Relaxed structures from a DFT study of these cases:
- an O vacancy with added H near the interface of Si4O5N2 on Si(001)
- an O vacancy near the interface of Si4O5N2 on Si(001)

They can include metastable forms and reference structures, such as a clean host or a free molecule. Learned potentials proposed many of the starting structures, and made any amorphous part.

A periodic cell (H7N22O53Si154, charge +1), relaxed in r2SCAN:
236
Lattice="11.5491 0 0 0 11.5491 0 -0.5436 -0.5228 28.8671" pbc="T T T"
O 10.924 7.278 0.153
O 0.4 11.361 0.284
O 3.312 11.354 0.312
Si 10.304 11.411 0.483
Si 5.117 3.079 0.648
Si 9.272 3.814 0.553
Si 4.947 11.249 0.615
Si 2.145 3.587 0.68
Si 4.631 7.404 0.694
Si 9.486 7.448 1
Si 2.298 7.559 0.987
Si 1.848 11.357 1.103
H 5.785 4.287 1.459
Si 9.57 1.783 1.801
O 5.597 8.078 1.857
Si 1.774 5.541 2.033
Si 9.567 9.582 1.951
Si 5.528 5.72 2.082
Si 5.467 1.463 2.183
Si 1.831 1.828 2.232
Si 9.396 5.512 2.206
Si 1.837 9.415 2.343
Si 5.544 9.686 2.308
Si 7.599 1.76 3.26
Si 11.349 1.863 3.413
Si 11.397 5.564 3.442
Si 7.638 9.686 3.39
Si 3.642 5.579 3.504
Si 7.46 5.679 3.469
Si 11.358 9.456 3.499
Si 3.667 1.737 3.654
Si 3.686 9.572 3.733
Si 7.493 3.685 4.736
Si 7.531 7.671 4.747
Si 7.586 -0.033 4.818
Si 11.361 7.512 4.815
Si 11.372 11.449 4.776
Si 3.715 3.706 4.919
Si 11.381 3.706 4.862
Si 3.703 7.528 4.885
Si 3.643 11.448 5.058
Si 5.662 -0.11 6.223
Si 9.486 -0.087 6.189
Si 1.751 3.702 6.235
Si 5.651 3.691 6.226
Si 9.418 3.722 6.165
Si 1.736 7.544 6.194
Si 5.649 7.572 6.194
Si 9.433 7.563 6.166
Si 1.668 -0.105 6.258
Si 9.425 5.646 7.55
Si 1.712 9.486 7.541
Si 9.453 9.508 7.526
Si 1.732 1.796 7.611
Si 5.63 1.779 7.597
Si 9.458 1.81 7.57
Si 1.748 5.64 7.585
Si 5.654 5.644 7.563
Si 5.621 9.498 7.56
Si 3.683 1.766 8.925
Si 7.541 1.77 8.946
Si 3.701 5.646 8.923
Si 11.359 5.644 8.935
Si 3.651 9.509 8.877
Si 7.542 9.503 8.918
Si 11.365 9.504 8.915
Si 11.371 1.798 8.958
Si 7.539 5.643 8.958
Si 3.662 -0.155 10.288
Si -0.168 -0.142 10.317
Si 7.526 -0.147 10.327
Si -0.171 3.708 10.301
Si 3.688 3.689 10.266
Si 7.525 3.691 10.281
Si -0.172 7.601 10.279
Si 3.663 7.609 10.26
Si 7.535 7.595 10.288
Si 1.775 3.668 11.642
Si 5.601 3.694 11.634
Si 9.44 3.653 11.623
Si 9.465 7.617 11.636
Si 5.585 7.67 11.616
Si 1.767 -0.157 11.693
Si 5.567 -0.15 11.667
Si 9.46 -0.143 11.687
Si 1.75 7.571 11.66
Si 9.481 5.622 12.848
Si 5.538 5.704 12.853
Si 5.564 1.767 13.023
Si 1.756 5.597 12.968
Si 1.749 1.766 13.067
Si 9.445 1.769 13.062
Si 1.805 9.473 13.084
Si 5.616 9.533 13.116
Si 9.45 9.505 13.08
Si 7.516 5.78 14.048
Si -0.214 5.442 14.254
Si 3.694 5.679 14.314
Si -0.183 1.714 14.448
Si 7.48 1.729 14.387
Si 3.676 1.819 14.445
Si -0.151 9.427 14.404
Si 3.713 9.467 14.533
Si 7.556 9.633 14.52
Si 7.325 3.862 15.29
Si -0.127 7.368 15.53
Si 7.525 7.556 15.594
Si -0.186 -0.233 15.817
Si 3.735 -0.095 15.825
Si -0.265 3.616 15.843
Si 3.611 3.814 15.754
Si 3.73 7.479 15.877
Si 7.619 -0.01 16.065
Si 9.063 3.857 16.753
Si 5.622 4.447 16.808
Si 9.483 7.087 16.776
Si 5.774 6.802 16.949
Si 1.68 6.881 16.932
Si 1.746 0.176 17.033
H 1.729 1.675 17.049
Si 1.702 4.373 17.074
Si 5.578 -0.041 17.323
N 9.28 5.429 17.407
Si 9.677 -0.043 17.485
O 8.302 2.76 17.789
O 1.361 7.844 18.233
O 5.359 10.109 18.219
N 5.648 1.342 18.444
O 6.04 3.954 18.355
N 9.766 7.63 18.417
O 10.238 1.109 18.545
O 6.268 6.978 18.51
O 9.462 10.23 18.467
Si 6.9 2.598 18.619
O 1.983 3.707 18.558
Si 9.692 6.001 18.944
Si 1.84 -0.059 19.368
Si 9.377 8.93 19.425
O 11.123 5.431 19.453
N 3.555 -0.109 19.628
O 3.408 8.66 19.568
Si 4.421 9.932 19.56
Si 1.799 8.368 19.691
Si 4.536 1.315 19.805
Si 7.124 7.054 19.885
Si 10.865 1.314 20.047
N 1.042 1.481 19.96
Si 1.918 3.033 20.037
N 7.791 8.654 20.021
O 7.4 2.312 20.123
N 8.47 5.91 20.117
N 1.178 9.984 20.06
N 3.478 2.519 20.586
O 1.344 7.094 20.681
O 7.553 -0.313 20.819
Si 0.435 5.692 20.81
O 10.36 9.017 20.768
O 5.403 9.694 20.824
O 10.608 -0.01 20.934
O 10.141 2.496 20.898
H 6.135 6.823 20.939
O 1.314 4.287 20.979
Si 7.007 9.733 21.075
Si 7.043 1.174 21.246
Si -0.11 10.179 21.185
N 5.362 1.15 21.362
Si 8.998 5.628 21.718
N 10.73 5.859 22.017
H 2.888 0.519 22.103
Si 3.872 1.605 22.085
O 8.612 4.144 22.231
Si 9.246 2.661 22.263
O 7.995 1.637 22.469
O 8.088 6.669 22.565
O 7.305 9.254 22.613
O 0.533 10.324 22.681
Si 7.224 7.798 23.315
O 5.636 7.404 23.382
O 10.177 2.443 23.561
O 3.941 2.028 23.668
H 1.212 4.684 23.714
Si 10.946 6.151 23.698
O 10.805 7.735 24.062
Si 1.004 10.857 24.16
H 7.029 4.408 24.33
N 0.841 5.435 24.282
O 2.511 -0.102 24.377
O 3.224 8.083 24.359
O 9.646 5.524 24.467
O 0.052 0.527 24.612
Si 4.702 7.499 24.696
Si 3.576 1.002 24.913
Si 10.49 1.646 24.924
N 7.836 7.726 24.92
N 7.105 4.937 25.19
N 0.885 9.468 25.154
Si 8.383 6.071 25.316
Si 10.908 8.737 25.337
O 4.9 0.215 25.416
O 4.595 6.021 25.405
O 9.794 9.9 25.421
O 9.206 0.908 25.589
Si 2.192 8.472 25.57
N 5.378 8.586 25.844
Si 1.311 5.518 25.932
O 11.033 2.744 25.971
Si 7.063 8.796 26.035
N 7.28 10.51 26.009
O 3.039 1.9 26.162
Si 5.731 5.138 26.181
O 1.781 7.037 26.203
Si 8.903 10.999 26.224
O 2.448 4.437 26.346
Si 5.933 -0.144 26.625
O 10.863 7.893 26.712
O 2.96 9.281 26.733
N 5.081 3.653 26.767
Si 3.381 3.279 26.966
N -0.022 5.226 26.994
N 8.848 6.132 26.951
O 6.526 1.251 27.222
Si 4.471 9.021 27.217
Si -0.437 3.591 27.332
Si 10.444 6.491 27.415
O 6.27 5.952 27.506
O 7.428 8.342 27.56
Si 6.072 2.681 27.835
O 9.219 10.997 27.823
N 5.112 10.493 27.89
Si 7.616 6.763 27.967
O 9.789 3.554 28.23
O 0.654 2.835 28.25
O 4.435 7.786 28.264
H 1.277 7.26 28.481
O 7.334 3.389 28.553
N 3.147 3.068 28.718

A periodic cell (H7N22O53Si154, charge +1), relaxed in r2SCAN:
236
Lattice="11.5491 0 0 0 11.5491 0 -0.5436 -0.5228 28.8671" pbc="T T T"
O 10.864 7.218 0.128
O 0.337 11.364 0.314
O 3.246 11.383 0.329
Si 9.168 3.761 0.482
Si 10.239 11.394 0.518
Si 4.895 11.289 0.608
H 5.056 6.02 0.703
Si 4.478 7.521 0.655
Si 9.401 7.396 0.936
Si 4.47 3.401 1.011
Si 2.095 3.607 1.02
Si 2.167 7.56 1.016
Si 1.787 11.373 1.125
Si 9.449 1.759 1.805
O 5.504 8.029 1.804
Si 9.495 9.528 1.929
Si 5.391 1.566 2.086
Si 5.332 5.224 2.227
Si 9.277 5.465 2.151
Si 1.645 5.595 2.183
Si 5.482 9.645 2.274
Si 1.673 1.774 2.371
Si 1.768 9.431 2.37
Si 7.48 1.737 3.252
Si 7.349 5.603 3.439
Si 7.564 9.635 3.372
Si 11.186 1.819 3.473
Si 11.23 5.574 3.486
Si 11.27 9.434 3.502
Si 3.519 5.659 3.618
Si 3.621 1.716 3.654
Si 3.641 9.566 3.732
Si 7.431 7.621 4.718
Si 7.499 -0.07 4.797
Si 7.427 3.639 4.753
Si 11.255 7.513 4.848
Si 11.258 11.411 4.808
Si 3.636 3.689 4.932
Si 11.284 3.693 4.882
Si 3.626 7.579 4.963
Si 3.586 11.439 5.065
Si 1.67 3.695 6.242
Si 5.581 3.685 6.233
Si 9.34 3.709 6.194
Si 1.64 7.55 6.223
Si 5.592 7.571 6.221
Si 9.324 7.551 6.174
Si 1.595 11.433 6.247
Si 5.601 11.421 6.231
Si 9.379 11.431 6.205
Si 9.363 9.49 7.543
Si 1.67 1.782 7.606
Si 5.574 1.768 7.597
Si 9.39 1.789 7.579
Si 1.686 5.635 7.593
Si 5.597 5.635 7.573
Si 9.357 5.64 7.563
Si 1.639 9.494 7.557
Si 5.571 9.495 7.581
Si 3.628 1.758 8.919
Si 3.645 5.643 8.926
Si 11.301 5.642 8.939
Si 3.593 9.505 8.879
Si 7.479 9.501 8.949
Si 11.293 9.505 8.92
Si 7.483 1.765 8.956
Si 11.313 1.789 8.957
Si 7.481 5.641 8.972
Si 3.621 -0.157 10.288
Si 7.482 -0.144 10.342
Si 11.333 -0.143 10.322
Si 3.647 3.683 10.26
Si 7.484 3.688 10.286
Si 11.336 3.704 10.297
Si 3.618 7.609 10.261
Si 7.489 7.59 10.303
Si 11.335 7.601 10.279
Si 1.739 3.67 11.633
Si 5.561 3.694 11.632
Si 9.404 3.655 11.622
Si 9.43 7.62 11.637
Si 5.541 7.674 11.619
Si 1.73 -0.157 11.69
Si 5.525 -0.147 11.673
Si 9.421 -0.137 11.693
Si 1.71 7.576 11.661
Si 9.458 5.626 12.844
Si 5.509 5.706 12.846
Si 5.541 1.772 13.022
Si 1.736 5.6 12.959
Si 1.729 1.77 13.058
Si 9.424 1.777 13.061
Si 1.78 9.48 13.085
Si 5.592 9.537 13.118
Si 9.429 9.508 13.079
Si 7.491 5.793 14.036
Si -0.228 5.453 14.241
Si 3.676 5.685 14.309
Si -0.195 1.726 14.435
Si 7.465 1.74 14.381
Si 3.657 1.826 14.439
Si -0.172 9.442 14.406
Si 3.695 9.472 14.531
Si 7.542 9.639 14.516
Si 7.321 3.877 15.278
Si -0.126 7.378 15.516
Si 7.521 7.562 15.59
Si 3.609 3.821 15.746
Si -0.182 -0.208 15.813
Si 3.738 -0.087 15.815
Si -0.261 3.63 15.823
Si 3.733 7.485 15.873
Si 7.64 0 16.049
Si 9.076 3.874 16.724
Si 5.624 4.459 16.799
Si 9.489 7.09 16.757
Si 1.685 6.894 16.919
Si 1.755 0.19 17.023
H 1.735 1.688 17.038
Si 5.782 6.811 16.956
Si 1.702 4.386 17.056
Si 5.608 -0.033 17.285
N 9.297 5.436 17.401
Si 9.701 -0.005 17.493
O 8.325 2.764 17.746
O 1.389 7.87 18.215
O 5.404 10.117 18.183
O 6.062 3.967 18.339
N 5.691 1.357 18.396
N 9.803 7.639 18.389
O 9.521 10.245 18.448
O 1.986 3.709 18.532
O 6.3 6.975 18.513
O 10.246 1.139 18.574
Si 6.931 2.617 18.587
Si 9.736 6.014 18.929
Si 1.875 -0.05 19.355
O 11.173 5.45 19.433
Si 9.425 8.939 19.395
O 3.463 8.672 19.542
Si 4.471 9.948 19.528
N 3.598 -0.098 19.577
Si 4.582 1.325 19.748
Si 1.854 8.383 19.67
Si 7.175 7.075 19.878
N 1.076 1.487 19.958
Si 1.955 3.036 20.011
N 7.833 8.682 19.981
Si 10.9 1.323 20.07
O 7.448 2.36 20.091
N 8.533 5.942 20.121
N 1.231 9.992 20.053
N 3.522 2.522 20.531
O 1.42 7.099 20.654
O 10.41 9.007 20.734
O 7.621 -0.26 20.752
Si 0.501 5.706 20.782
O 5.464 9.734 20.789
O 10.648 -0.018 20.93
H 6.199 6.849 20.945
O 10.212 2.496 20.968
O 1.373 4.299 20.956
Si 7.073 9.789 21.023
Si 7.1 1.217 21.207
Si -0.069 10.17 21.168
N 5.418 1.158 21.295
Si 9.081 5.681 21.723
H 2.946 0.497 22.029
Si 3.923 1.589 22.012
N 10.825 5.893 22.008
O 8.691 4.197 22.247
Si 9.297 2.7 22.316
O 8.029 1.684 22.451
O 8.188 6.759 22.551
O 7.419 9.349 22.56
O 0.556 10.293 22.669
O 5.694 7.584 23.301
Si 7.302 7.9 23.271
O 4.008 2.001 23.583
O 10.165 2.51 23.668
H 1.421 4.806 23.699
Si 11.072 6.193 23.686
O 10.88 7.78 24.04
H 7.283 4.457 24.111
Si 1.015 10.859 24.136
O 2.528 -0.106 24.302
N 0.945 5.455 24.313
O 3.224 8.15 24.313
O 9.778 5.58 24.452
O 0.057 0.533 24.563
Si 4.725 7.592 24.593
Si 3.594 0.999 24.825
N 7.215 5.104 24.883
N 7.897 7.825 24.883
Si 10.544 1.662 24.99
O 4.64 6.065 25.17
Si 8.481 6.168 25.21
N 0.894 9.501 25.17
Si 10.926 8.755 25.345
O 4.884 0.223 25.422
O 9.808 9.914 25.469
Si 2.207 8.5 25.552
O 9.252 0.931 25.654
Si 5.834 5.175 25.842
N 5.387 8.616 25.808
O 3.004 1.994 25.962
Si 1.403 5.525 25.979
Si 7.072 8.838 26.011
N 7.273 10.555 26.028
O -0.369 2.656 26.099
N 5.311 3.604 26.166
O 1.841 7.064 26.225
Si 8.905 11.019 26.256
O 2.602 4.511 26.447
Si 5.904 -0.121 26.649
Si 3.662 3.302 26.673
O 10.888 7.861 26.693
O 2.97 9.341 26.694
N 8.868 6.119 26.871
N 0.036 5.204 27.015
Si 4.469 9.045 27.178
O 6.429 1.266 27.306
O 6.27 5.919 27.264
Si -0.31 3.558 27.438
Si 10.455 6.454 27.385
O 7.414 8.315 27.52
Si 5.955 2.794 27.589
Si 7.585 6.713 27.849
N 5.088 10.49 27.898
O 9.17 10.993 27.858
N 4.336 2.89 28.227
O 4.372 7.777 28.194
O 9.846 3.442 28.275
O 0.904 2.98 28.369
O 7.171 3.368 28.53
H 1.168 7.249 28.503

A periodic cell (H7N22O53Si154, charge +1), relaxed in r2SCAN:
236
Lattice="11.5491 0 0 0 11.5491 0 -0.5436 -0.5228 28.8671" pbc="T T T"
O 11.026 7.312 0.185
O 3.301 11.333 0.328
O 0.392 11.371 0.271
Si 10.298 11.436 0.493
Si 2.185 3.553 0.622
Si 9.314 3.828 0.568
Si 4.945 11.312 0.624
Si 5.053 7.32 0.654
Si 5.204 3.453 0.796
Si 9.55 7.465 1.03
Si 1.94 7.558 1.044
Si 1.833 11.376 1.098
H 3.565 7.545 1.282
O 6.035 8.214 1.565
Si 9.571 1.794 1.819
Si 5.493 5.4 2
Si 1.723 5.463 2.036
Si 9.565 9.604 1.97
Si 5.488 1.585 2.081
Si 1.844 1.839 2.222
Si 9.369 5.517 2.22
Si 5.63 9.7 2.23
Si 1.768 9.46 2.375
Si 7.583 1.754 3.252
Si 11.361 1.867 3.412
Si 7.399 5.652 3.432
Si 7.647 9.699 3.431
Si 11.364 5.544 3.466
Si 3.634 5.56 3.461
Si 11.32 9.48 3.549
Si 3.712 1.718 3.603
Si 3.733 9.468 3.631
Si 7.496 3.675 4.729
Si 7.504 7.646 4.724
Si 11.373 -0.079 4.801
Si 7.598 -0.016 4.834
Si 11.348 7.505 4.822
Si 3.708 3.68 4.887
Si 11.375 3.691 4.883
Si 3.692 7.484 4.865
Si 3.68 11.384 4.96
Si 9.489 -0.077 6.208
Si 1.761 3.689 6.228
Si 5.642 3.684 6.206
Si 9.408 3.711 6.173
Si 1.733 7.528 6.186
Si 9.408 7.544 6.155
Si 5.636 7.559 6.184
Si 1.716 11.42 6.214
Si 5.657 11.422 6.204
Si 1.72 9.477 7.525
Si 5.615 9.487 7.549
Si 9.446 9.497 7.516
Si 1.753 1.77 7.586
Si 5.619 1.768 7.577
Si 9.455 1.81 7.587
Si 1.75 5.627 7.58
Si 5.647 5.63 7.553
Si 9.42 5.637 7.551
Si -0.162 1.784 8.943
Si 3.686 1.759 8.922
Si 7.527 1.761 8.941
Si 3.7 5.638 8.92
Si 11.36 5.635 8.929
Si 3.651 9.501 8.873
Si 7.536 9.494 8.911
Si 11.366 9.494 8.898
Si 7.532 5.634 8.954
Si -0.167 -0.153 10.307
Si 3.661 -0.163 10.285
Si 7.52 -0.155 10.322
Si -0.162 3.695 10.291
Si 3.687 3.682 10.264
Si 7.518 3.683 10.277
Si -0.168 7.594 10.27
Si 3.663 7.602 10.258
Si 7.532 7.588 10.283
Si 9.441 3.643 11.611
Si 1.775 3.664 11.642
Si 5.598 3.69 11.636
Si 9.466 7.611 11.628
Si 5.584 7.665 11.615
Si 1.766 -0.164 11.69
Si 5.564 -0.156 11.668
Si 9.459 -0.15 11.678
Si 1.75 7.566 11.658
Si 9.483 5.615 12.838
Si 5.537 5.701 12.854
Si 5.561 1.762 13.023
Si 1.756 5.594 12.968
Si 1.747 1.76 13.066
Si 9.444 1.763 13.057
Si 1.804 9.468 13.083
Si 5.614 9.528 13.117
Si 9.45 9.5 13.074
Si 7.519 5.777 14.044
Si -0.215 5.441 14.253
Si 3.693 5.678 14.316
Si -0.185 1.712 14.447
Si 7.48 1.727 14.385
Si 3.674 1.816 14.446
Si -0.153 9.423 14.402
Si 3.712 9.464 14.534
Si 7.557 9.629 14.518
Si 7.327 3.861 15.29
Si -0.129 7.367 15.533
Si 7.527 7.551 15.594
Si -0.187 -0.236 15.816
Si 3.733 -0.098 15.828
Si -0.266 3.616 15.843
Si 3.61 3.812 15.756
Si 3.729 7.478 15.881
Si 7.617 -0.012 16.064
Si 9.063 3.859 16.756
Si 5.623 4.447 16.808
Si 9.481 7.087 16.782
Si 1.679 6.884 16.938
Si 1.743 0.175 17.036
H 1.726 1.674 17.049
Si 5.776 6.802 16.953
Si 1.701 4.375 17.077
Si 5.576 -0.042 17.326
N 9.278 5.43 17.418
Si 9.675 -0.041 17.483
O 8.3 2.76 17.788
O 1.36 7.849 18.238
O 5.359 10.112 18.228
N 5.646 1.344 18.444
O 6.04 3.955 18.355
N 9.76 7.635 18.424
O 10.241 1.117 18.535
O 6.272 6.978 18.514
O 9.459 10.236 18.472
Si 6.899 2.599 18.618
O 1.98 3.712 18.563
Si 9.688 6.006 18.953
Si 1.838 -0.054 19.374
Si 9.373 8.937 19.432
O 11.12 5.439 19.463
N 3.553 -0.104 19.633
O 3.405 8.667 19.576
Si 4.42 9.938 19.569
Si 1.796 8.376 19.698
Si 4.534 1.32 19.807
Si 7.123 7.059 19.893
Si 10.862 1.325 20.039
N 1.04 1.488 19.962
Si 1.918 3.039 20.042
N 7.788 8.659 20.032
O 7.402 2.313 20.122
N 8.47 5.919 20.131
N 1.176 9.992 20.071
N 3.479 2.525 20.59
O 1.343 7.101 20.688
O 7.553 -0.311 20.829
Si 0.435 5.7 20.818
O 10.356 9.028 20.776
O 5.401 9.698 20.834
O 10.593 0.001 20.92
O 10.138 2.508 20.892
H 6.134 6.829 20.949
O 1.314 4.294 20.985
Si 7.005 9.736 21.087
Si 7.043 1.178 21.247
Si -0.119 10.198 21.189
N 5.363 1.154 21.361
Si 9.001 5.639 21.732
N 10.733 5.871 22.029
H 2.889 0.528 22.109
Si 3.877 1.61 22.089
O 8.618 4.154 22.243
Si 9.247 2.669 22.261
O 7.995 1.647 22.468
O 8.1 6.681 22.591
O 7.306 9.26 22.627
O 0.511 10.376 22.689
Si 7.236 7.809 23.34
O 5.651 7.404 23.411
O 10.18 2.438 23.555
O 3.961 2.03 23.672
H 1.235 4.717 23.699
Si 10.953 6.166 23.708
O 10.797 7.748 24.079
Si 0.993 10.893 24.171
N 0.856 5.455 24.279
O 2.501 -0.071 24.38
H 7.058 4.41 24.41
O 3.241 8.084 24.36
O 9.661 5.536 24.49
O 0.043 0.553 24.666
Si 4.713 7.497 24.721
Si 3.582 1.015 24.924
Si 10.459 1.663 24.937
N 7.845 7.748 24.952
N 0.882 9.485 25.138
N 7.132 4.968 25.251
Si 8.411 6.098 25.346
Si 10.909 8.758 25.348
O 4.89 0.208 25.438
O 9.786 9.912 25.449
O 4.622 6.03 25.451
O 9.171 0.915 25.582
Si 2.194 8.495 25.551
Si 1.349 5.534 25.923
N 5.377 8.573 25.884
O 10.933 2.789 25.988
N 7.259 10.527 26.048
Si 7.057 8.811 26.07
O 3.055 1.922 26.164
Si 5.755 5.153 26.236
O 1.793 7.061 26.198
Si 8.884 11.014 26.24
O 2.486 4.452 26.32
Si 5.895 -0.146 26.673
O 10.892 7.919 26.731
O 2.949 9.324 26.707
N 5.109 3.667 26.79
Si 3.406 3.295 26.979
N 0.028 5.247 27.002
N 8.894 6.156 26.982
Si 4.431 9.001 27.234
Si -0.391 3.611 27.345
O 6.398 1.239 27.355
Si 10.497 6.509 27.428
O 6.294 5.978 27.59
O 7.44 8.355 27.592
O 9.206 11.031 27.836
Si 6.088 2.734 27.92
N 5.093 10.448 27.915
Si 7.676 6.789 28.005
O 0.746 2.796 28.151
O 4.237 7.698 28.212
O 7.493 3.367 28.409
O 9.954 3.651 28.396
H 1.493 7.21 28.455
N 3.19 3.112 28.714

A periodic cell (H7N22O53Si154, charge +1), relaxed in r2SCAN:
236
Lattice="11.5491 0 0 0 11.5491 0 -0.5436 -0.5228 28.8671" pbc="T T T"
O 5.38 8.742 0.12
O 10.984 7.172 0.182
O 0.414 11.425 0.256
O 3.29 11.498 0.295
Si 4.507 7.223 0.506
Si 10.325 11.463 0.482
Si 4.921 0.088 0.564
Si 2.211 3.607 0.63
Si 9.332 3.844 0.562
Si 5.235 3.693 0.808
Si 9.561 7.416 1.025
Si 2.239 7.574 0.964
Si 1.839 11.432 1.106
Si 5.764 9.736 1.649
Si 9.558 1.802 1.807
Si 9.657 9.572 1.892
Si 1.752 5.534 2.012
Si 5.46 5.676 2.044
Si 5.47 1.805 2.082
Si 1.83 1.886 2.228
Si 9.369 5.501 2.243
Si 1.744 9.429 2.279
O 4.768 8.969 2.669
Si 7.658 9.551 3.13
Si 7.567 1.752 3.224
Si 11.345 1.874 3.406
Si 11.383 5.547 3.446
Si 7.389 5.638 3.436
Si 3.603 5.541 3.507
Si 11.339 9.453 3.5
Si 3.691 1.718 3.604
Si 3.513 9.32 3.718
Si 7.516 11.402 4.64
Si 7.464 3.654 4.722
Si 7.465 7.636 4.667
Si 11.322 7.496 4.808
Si 11.36 11.444 4.751
Si 3.679 3.659 4.911
Si 11.359 3.696 4.872
Si 3.677 11.33 4.903
Si 3.567 7.398 4.982
Si 9.382 3.704 6.149
Si 9.365 7.548 6.118
Si 5.65 11.371 6.141
Si 9.415 11.403 6.086
Si 1.728 3.664 6.239
Si 5.621 3.66 6.208
Si 5.596 7.55 6.16
Si 1.701 11.386 6.171
Si 1.632 7.486 6.269
Si 5.61 1.721 7.538
Si 9.404 1.754 7.504
Si 5.627 5.619 7.54
Si 9.381 5.632 7.526
Si 1.685 9.472 7.533
Si 5.592 9.468 7.533
Si 9.413 9.488 7.485
Si 1.73 1.729 7.565
Si 1.693 5.579 7.623
Si 3.672 1.726 8.894
Si 7.51 1.734 8.911
Si 11.338 1.736 8.893
Si 3.676 5.624 8.914
Si 7.505 5.623 8.945
Si 11.301 5.608 8.941
Si 3.629 9.488 8.863
Si 7.512 9.482 8.895
Si 11.325 9.491 8.89
Si 3.673 3.656 10.243
Si 3.642 -0.177 10.28
Si 7.5 -0.169 10.311
Si 11.346 -0.165 10.303
Si 11.337 3.65 10.266
Si 7.498 3.66 10.255
Si 3.642 7.59 10.251
Si 7.511 7.579 10.275
Si 11.349 7.584 10.261
Si 1.745 3.642 11.611
Si 9.411 3.62 11.608
Si 5.58 3.672 11.623
Si 1.724 7.56 11.648
Si 9.442 7.605 11.627
Si 5.565 7.658 11.61
Si 1.74 -0.172 11.68
Si 5.547 -0.165 11.663
Si 9.432 -0.159 11.68
Si 9.466 5.603 12.83
Si 5.523 5.688 12.843
Si 1.734 5.578 12.946
Si 5.547 1.753 13.024
Si 1.728 1.753 13.058
Si 9.42 1.752 13.064
Si 1.782 9.463 13.081
Si 5.6 9.522 13.116
Si 9.431 9.493 13.079
Si 7.503 5.771 14.042
Si -0.231 5.44 14.248
Si 3.674 5.671 14.301
Si -0.201 1.712 14.448
Si 7.462 1.721 14.396
Si 3.655 1.814 14.444
Si -0.171 9.424 14.409
Si 3.696 9.465 14.531
Si 7.541 9.626 14.524
Si 7.317 3.86 15.295
Si -0.14 7.364 15.538
Si 7.521 7.547 15.596
Si -0.193 -0.23 15.826
Si 3.724 -0.097 15.833
Si -0.279 3.621 15.843
Si 3.596 3.815 15.754
Si 3.72 7.475 15.87
Si 7.613 -0.015 16.078
Si 9.052 3.865 16.766
Si 5.611 4.455 16.806
Si 9.475 7.088 16.797
Si 1.674 6.895 16.941
Si 5.769 6.81 16.96
Si 1.739 0.172 17.051
H 1.721 1.671 17.066
Si 1.688 4.385 17.077
Si 5.572 -0.034 17.334
N 9.259 5.434 17.437
Si 9.678 -0.038 17.505
O 8.296 2.76 17.797
O 1.374 7.876 18.239
O 5.356 10.122 18.239
O 6.03 3.965 18.353
N 9.76 7.637 18.44
N 5.646 1.352 18.456
O 6.268 7.001 18.521
O 9.484 10.233 18.488
O 10.235 1.101 18.582
Si 6.891 2.614 18.625
O 1.963 3.725 18.565
Si 9.671 6.011 18.973
Si 1.84 -0.047 19.394
O 11.104 5.442 19.478
Si 9.392 8.943 19.454
N 3.556 -0.091 19.65
O 3.418 8.678 19.598
Si 4.427 9.953 19.587
Si 1.807 8.387 19.706
Si 4.533 1.335 19.817
Si 7.113 7.095 19.905
N 1.042 1.496 19.976
Si 1.907 3.054 20.045
N 7.797 8.688 20.042
Si 10.868 1.318 20.079
O 7.383 2.361 20.138
N 1.189 9.999 20.106
N 8.454 5.95 20.157
N 3.474 2.548 20.587
O 1.351 7.108 20.684
O 7.558 -0.262 20.824
Si 0.428 5.719 20.823
O 10.37 9.041 20.803
O 5.418 9.728 20.848
O 10.129 2.514 20.898
O 10.646 0.012 21.011
O 1.298 4.306 20.992
H 6.118 6.88 20.959
Si 7.025 9.781 21.09
Si 7.038 1.221 21.262
Si -0.086 10.187 21.251
N 5.357 1.183 21.378
Si 8.992 5.689 21.761
N 10.729 5.94 22.031
H 2.881 0.565 22.125
Si 3.866 1.651 22.091
Si 9.255 2.699 22.271
O 8.641 4.192 22.265
O 7.991 1.691 22.483
O 8.066 6.726 22.613
O 7.356 9.328 22.631
O 0.56 10.293 22.766
Si 7.257 7.895 23.374
O 10.216 2.455 23.543
O 5.656 7.585 23.51
O 3.93 2.097 23.667
H 1.125 4.623 23.691
Si 10.985 6.219 23.707
O 10.921 7.794 24.14
N 0.863 5.435 24.236
Si 1.062 10.871 24.23
H 7.058 4.478 24.347
O 2.567 -0.072 24.419
O 9.672 5.611 24.465
O 3.313 8.278 24.544
O 0.097 0.551 24.639
Si 4.752 7.601 24.843
Si 3.628 1.059 24.916
Si 10.514 1.662 24.911
N 7.879 7.812 24.978
N 7.124 5.033 25.189
O 4.991 0.288 25.346
Si 8.418 6.14 25.335
N 0.975 9.537 25.327
O 4.612 6.092 25.446
Si 10.99 8.773 25.439
O 9.213 0.923 25.538
O 9.852 9.921 25.492
Si 2.249 8.491 25.758
Si 1.341 5.491 25.882
O 10.997 2.761 25.978
N 5.442 8.568 26.104
Si 7.135 8.858 26.137
N 7.303 10.574 26.057
O 3.132 1.908 26.207
O 2.484 4.411 26.244
Si 5.764 5.209 26.201
O 1.771 7.012 26.159
Si 8.939 11.045 26.236
Si 5.96 -0.021 26.616
N 5.124 3.729 26.769
O 10.912 7.908 26.798
Si 3.431 3.324 26.976
N 0.032 5.211 26.972
N 8.905 6.15 26.962
O 3.026 8.98 27.116
O 6.454 1.361 27.309
Si -0.356 3.581 27.342
Si 10.509 6.465 27.435
O 6.318 6.065 27.508
Si 4.59 9.101 27.463
O 7.579 8.406 27.64
O 9.233 -0.449 27.831
Si 6.111 2.838 27.918
N 5.096 10.681 27.88
H 3.892 6.104 28.023
Si 7.701 6.796 27.996
O 0.793 2.792 28.152
O 7.518 3.467 28.401
O 9.985 3.591 28.387
H 1.214 7.226 28.456
N 3.215 3.201 28.714
